intermetallic MnPtNi6 (space group P4/mmm)
functional: SevenNet-l3i5 (machine-learned potential)
cell volume per atom: 11 Å³/atom

intermetallic BaLaCd10 (space group Pmmm)
functional: PBE
cell volume per atom: 25 Å³/atom

Al2PSb (space group P-4m2), uniaxial [100] strain of +2.4%
functional: PBE
cell volume per atom: 25 Å³/atom

Pb2SnTiO6 (space group Amm2), +1% biaxial strain in the (001) plane
functional: PBEsol
cell volume per atom: 13 Å³/atom

SiPb (space group I-4m2)
functional: PBEsol
cell volume per atom: 24 Å³/atom

BiSb3Se3Te3 (space group R3m)
functional: PBE+D3(BJ)
cell volume per atom: 29 Å³/atom

tantalum vanadium nitride (Ta2VN3) (space group P-6)
functional: PET-OMat-S (machine-learned potential)
cell volume per atom: 11 Å³/atom

AlB3N4 (space group P-43m)
functional: MACE-MPA-0 (machine-learned potential)
cell volume per atom: 7 Å³/atom